DFT results

At the DFT-PBEsol level, Ba2CuAgSb2 (P-6m2) (-2% uniaxial strain along [11-20]) shows a calculated band-gap energy of 0.00 eV.
At the DFT-PBEsol level, BaAl2GeO6 (R-3) shows a calculated band-gap energy of 4.09 eV.
At the evGW0@r2SCAN level, SrCu6F8 (R-3) (+1.5% biaxial strain in the (0001) plane) shows a calculated band-gap energy of 1.91 eV.
At the MN12-SX level, CaB2GeO6 (R-3) shows a calculated band-gap energy of 6.52 eV.
At the DFT-HSE06 level, MgV5O12 (C2) (-2% uniaxial strain along [100]) shows a calculated band-gap energy of 1.19 eV.
According to DFT-HSE06, FeZnGe2O6 (R3) has a calculated band-gap energy of 0.00 eV.
According to DFT-r2SCAN, WTa2Al8 (C2/m) (-3% uniaxial strain along [001]) has a calculated band-gap energy of 0.00 eV.
At the N12-SX level, C6H4BClF3PO2 (C2/c) shows a calculated band-gap energy of 4.17 eV.
At the HSE06+D3 level, ordered In0.625Ga0.375Te0.5Se0.5 (P3m1) (-1% biaxial strain in the (0001) plane) shows a calculated band-gap energy of 0.91 eV.
At the DFT (LDA) level, LiCd2InSe4 (I-42m) (-3% biaxial strain in the (001) plane) shows a calculated band-gap energy of 0.88 eV.
According to SOGGA, ordered CsHgBrI1.5Cl0.5 (Pm) (+1.6% uniaxial strain along [001], other dimensions held) (remark: doubtful: the cell may not be fully relaxed) has a calculated band-gap energy of 2.11 eV.
At the MS0 level, K2NaZnF6 (I4/m) shows a calculated band-gap energy of 0.00 eV.
At the PBEsol0 level, CSi5 (R32) (-1% biaxial strain in the (0001) plane) shows a calculated band-gap energy of 1.41 eV.
At the revTPSS level, OsRuRh8 (P2/m) (-3% biaxial strain in the (100) plane) shows a calculated band-gap energy of 0.00 eV.
At the DFT-PBEsol level, Mo3V2 (P4/mmm) shows a calculated band-gap energy of 0.00 eV.
At the DFT-PBEsol level, ordered CdSe0.5Te0.5 (P4/nmm) shows a calculated band-gap energy of 0.00 eV.